Simulation summary

Crystal & Space group & Method & Result \\
\hline
rhombohedral ordered Hf$_{0.25}$Zr$_{0.75}$S$_{2}$ & R$\bar{3}$m, #166 & r2SCAN+rVV10 & V$_{zz}$(Hf) -1.41 ×10²¹ V/m²; η$_{Q}$(Hf) 0.00; Hf quadrupolar coupling constant C$_{Q}$ (absolute value) 115 MHz; highest nuclear quadrupole resonance frequency of hafnium 24.5 MHz; V$_{zz}$(Zr) -0.50 ×10²¹ V/m²; η$_{Q}$(Zr) 0.75 \\
clinopyroxene NaScGe2O6 & - & r2SCAN meta-GGA & V$_{zz}$(Na) 1.18 ×10²¹ V/m²; η$_{Q}$(Na) 0.22; Na quadrupolar coupling constant C$_{Q}$ (absolute value) 2.96 MHz; highest nuclear quadrupole resonance frequency of sodium 1.49 MHz; V$_{zz}$(Sc) -1.10 ×10²¹ V/m²; η$_{Q}$(Sc) 0.46 \\
orthorhombic Ga$_{4}$RhRu$_{3}$ & Pmmm, #47 & r2SCAN meta-GGA & V$_{zz}$(Rh) 3.24 ×10²¹ V/m²; η$_{Q}$(Rh) 0.20 \\
orthorhombic Sn$_{2}$Ag$_{3}$Mg & Cmcm, #63 & r2SCAN meta-GGA & V$_{zz}$(Mg) -1.27 ×10²¹ V/m²; η$_{Q}$(Mg) 0.52; Mg quadrupolar coupling constant C$_{Q}$ (absolute value) 6.10 MHz; highest nuclear quadrupole resonance frequency of magnesium 1.75 MHz; V$_{zz}$(Sn) -8.65 ×10²¹ V/m²; η$_{Q}$(Sn) 0.94 \\
orthorhombic BaSi$_{6}$ & Cmcm, #63 & r2SCAN meta-GGA & V$_{zz}$(Ba) 3.72 ×10²¹ V/m²; η$_{Q}$(Ba) 0.97; Ba quadrupolar coupling constant C$_{Q}$ (absolute value) 21.2 MHz; highest nuclear quadrupole resonance frequency of barium 12.1 MHz \\
monoclinic PdIr$_{2}$RuLa$_{8}$ & P2/m, #10 & r2SCAN meta-GGA & V$_{zz}$(Ru) -7.27 ×10²¹ V/m²; η$_{Q}$(Ru) 0.36; Ru quadrupolar coupling constant C$_{Q}$ (absolute value) 80.9 MHz; highest nuclear quadrupole resonance frequency of ruthenium 23.7 MHz; V$_{zz}$(Pd) 7.77 ×10²¹ V/m²; η$_{Q}$(Pd) 0.61 \\
orthorhombic WN & Pnma, #62 & r2SCAN meta-GGA & V$_{zz}$(W) 3.95 ×10²¹ V/m²; η$_{Q}$(W) 0.91; V$_{zz}$(N) 1.00 ×10²¹ V/m²; η$_{Q}$(N) 0.32; N quadrupolar coupling constant C$_{Q}$ (absolute value) 0.494 MHz; highest nuclear quadrupole resonance frequency of nitrogen 0.410 MHz \\
rhombohedral Ag$_{3}$Mg$_{4}$ & R$\bar{3}$, #148 & r2SCAN meta-GGA & V$_{zz}$(Ag) 0.57 ×10²¹ V/m²; η$_{Q}$(Ag) 0.89 \\
monoclinic CrKP$_{2}$O$_{5}$S$_{2}$ & C2, #5 & r2SCAN meta-GGA & V$_{zz}$(K) 1.48 ×10²¹ V/m²; η$_{Q}$(K) 0.97; K quadrupolar coupling constant C$_{Q}$ (absolute value) 2.15 MHz; highest nuclear quadrupole resonance frequency of potassium 1.24 MHz; V$_{zz}$(Cr) 2.69 ×10²¹ V/m²; η$_{Q}$(Cr) 0.20 \\
monoclinic GaFeSbO$_{6}$ & C2/c, #15 & r2SCAN+U & V$_{zz}$(Fe) 9.08 ×10²¹ V/m²; η$_{Q}$(Fe) 0.25; V$_{zz}$(Ga) -4.14 ×10²¹ V/m²; η$_{Q}$(Ga) 0.52; Ga quadrupolar coupling constant C$_{Q}$ (absolute value) 17.1 MHz; highest nuclear quadrupole resonance frequency of gallium 8.94 MHz \\
orthorhombic Ni$_{6}$MoSb & Pmm2, #25 & r2SCAN meta-GGA & V$_{zz}$(Mo) 3.60 ×10²¹ V/m²; η$_{Q}$(Mo) 0.02; Mo quadrupolar coupling constant C$_{Q}$ (absolute value) 1.92 MHz; highest nuclear quadrupole resonance frequency of molybdenum 0.574 MHz; V$_{zz}$(Sb) -1.36 ×10²¹ V/m²; η$_{Q}$(Sb) 0.28 \\
orthorhombic In$_{2}$NiLa & Cmcm, #63 & r2SCAN meta-GGA & V$_{zz}$(La) 10.5 ×10²¹ V/m²; η$_{Q}$(La) 0.51; La quadrupolar coupling constant C$_{Q}$ (absolute value) 52.1 MHz; highest nuclear quadrupole resonance frequency of lanthanum 10.9 MHz; V$_{zz}$(Ni) -2.73 ×10²¹ V/m²; η$_{Q}$(Ni) 0.82 \\
trigonal PuBiPbO$_{6}$ & P$\bar{3}$1c, #163 & r2SCAN+U & V$_{zz}$(Pb) 4.30 ×10²¹ V/m²; η$_{Q}$(Pb) 0.01; V$_{zz}$(Bi) 2.45 ×10²¹ V/m²; η$_{Q}$(Bi) 0.01; Bi quadrupolar coupling constant C$_{Q}$ (absolute value) 25.0 MHz; highest nuclear quadrupole resonance frequency of bismuth 4.16 MHz \\
tetragonal Pt$_{9}$MnMg$_{2}$ & P4/mmm, #123 & r2SCAN meta-GGA & V$_{zz}$(Mg) 0.02 ×10²¹ V/m²; V$_{zz}$(Mn) -0.36 ×10²¹ V/m²; η$_{Q}$(Mn) 0.00; Mn quadrupolar coupling constant C$_{Q}$ (absolute value) 2.85 MHz; highest nuclear quadrupole resonance frequency of manganese 0.854 MHz \\
Sn(SCN)F & Pnma & r2SCAN+rVV10 & V$_{zz}$(Sn) -20.0 ×10²¹ V/m²; η$_{Q}$(Sn) 0.25; V$_{zz}$(C) -3.35 ×10²¹ V/m²; η$_{Q}$(C) 0.04; V$_{zz}$(N) -1.72 ×10²¹ V/m²; η$_{Q}$(N) 0.19 \\
orthorhombic Pd$_{4}$Sc$_{5}$Ge$_{6}$ & Immm, #71 & r2SCAN meta-GGA & V$_{zz}$(Pd) 5.08 ×10²¹ V/m²; η$_{Q}$(Pd) 0.32; Pd quadrupolar coupling constant C$_{Q}$ (absolute value) 81.1 MHz; highest nuclear quadrupole resonance frequency of palladium 23.9 MHz \\